First-principles data

ωB97M-V//r²SCAN+rVV10 predicts that the reaction Ag* + DME(g) → Ag(DME)* (DME = 1,2-dimethoxyethane) at a top Ag atom (originally bonded to 4 Cl) on AgCl(100) (1.81 nm² cell) (remark: not checked against measurements; the whole slab distorted, so it may not be the real surface) has a reaction energy of the ligand uptake step of -0.81 eV.

r²SCAN predicts that an In atom (bonded to 6 O; 3.93 Å from the defect) at an O vacancy with one H 2.1 Å away (charge -1; as H on metal; the missing O was bonded to 1 Ga and 3 Zn; the metals nearest to the vacant site are Ga at 1.5 Å, Zn at 1.7 Å, Zn at 1.8 Å, Zn at 2.0 Å and Zn at 3.3 Å) in amorphous 1:1:2 indium-gallium-zinc oxide (remark: not checked against measurements; a learned potential made the glass; it may ionize in a larger cell; metals trap two of the electrons, and in HSE06 such forms are almost never as stable as charge +1; without the cell's charged background, about 0.2 eV higher per unit of positive charge; with the core hole its sign may differ) has an initial-state contribution to the In 1s binding energy shift from the average over In atoms in the defect-free film of -0.04 eV and an initial-state In 1s core-level binding energy shift relative to the same atom in the defect-free structure of -0.06 eV.